Formula & Space group & Functional & Result \\
\hline
CoGaTeO6 & P42nm & r²SCAN+U & m_h* (ab plane) 3.3 m_0; m*_h,∥c 8.2 m_0 \\
Sb2SnY4 & No. 122 & r²SCAN+rVV10 & EFG V_zz (Y) 1.21 ×10²¹ V/m²; quadrupole asymmetry parameter for yttrium 0.32; EFG V_zz (Sn) 5.86 ×10²¹ V/m²; quadrupole asymmetry parameter for tin 0.00; EFG V_zz (Sb) 8.50 ×10²¹ V/m²; quadrupole asymmetry parameter for antimony 0.10 \\
LiMgVO4 & Cmcm & DFT (r2SCAN) & elastic modulus c44 63.2 GPa; elastic modulus c55 45.8 GPa; elastic modulus c66 52.3 GPa \\
AgRuY2 & No. 225 & DFT (r2SCAN) & interband part of Im ε(ω) at a photon energy of 0.5 eV 10; interband part of Im ε(ω) at a photon energy of 0.75 eV 35; interband part of Im ε(ω) at a photon energy of 1 eV 35; interband part of Im ε(ω) at a photon energy of 1.25 eV 29; interband part of Im ε(ω) at a photon energy of 1.5 eV 22; interband part of Im ε(ω) at a photon energy of 2 eV 14 \\